{"compound": "S substituting for Si at the TiN(001)/Si(001) interface", "system": "1.35×10¹⁴ per cm²", "method": "DFT (r2SCAN)", "remark": "a lone dopant may differ; an idealized interface; this method failed its lab check", "segregation energy from bulk Si [eV]": -3.21, "ΔΦBn (doped − undoped) [eV]": 0.04}
{"compound": "oxygen interstitial at the interface between CoSi2(001) and Si0.5Ge0.5(001)", "system": "1.62×10¹⁴ per cm²", "method": "DFT (r2SCAN)", "remark": "the contact is strongly strained; an idealized interface; this method failed its lab check", "segregation energy from bulk Si0.5Ge0.5 [eV]": -0.11, "segregation energy from bulk CoSi2 [eV]": -1.35, "energy of partitioning from Si0.5Ge0.5 into CoSi2 [eV]": 1.24}
{"compound": "P substituting for As at the Al0.5Ga0.5As/GaAs(001) heterointerface", "system": "0.78×10¹⁴ per cm²", "method": "DFT (r2SCAN)", "segregation energy from bulk GaAs [eV]": -0.06, "segregation energy from bulk Al0.5Ga0.5As [eV]": 0.00, "band offset shift (Al0.5Ga0.5As − GaAs) [eV]": 0.00}
{"compound": "magnesium substituted for germanium or silicon at the interface of Si0.75Ge0.25 grown on Si(110)", "system": "1.19×10¹⁴ per cm²", "method": "DFT (r2SCAN)", "remark": "another sort of site lies lower; the alloy is an ordered stand-in", "segregation energy from bulk Si [eV]": -0.20, "segregation energy from bulk Si0.75Ge0.25 [eV]": 0.04, "site energy inside Si0.75Ge0.25 with respect to that inside Si [eV]": -0.24}
{"compound": "Bi_Si at the β-Si3N4/Si(111) interface", "system": "1.95×10¹⁴ per cm²", "method": "hybrid DFT (HSE06)", "remark": "a nearly equal site gives another shift; an idealized interface; this method failed its lab check", "segregation energy from bulk Si [eV]": -0.60, "interface segregation energy, referenced to the dopant in bulk β-Si3N4 [eV]": -6.75, "ΔE(Si → β-Si3N4) for the dopant, bulk to bulk [eV]": 6.15, "electron potential energy step due to the dopant, Si3N4 side minus Si side [eV]": 0.41}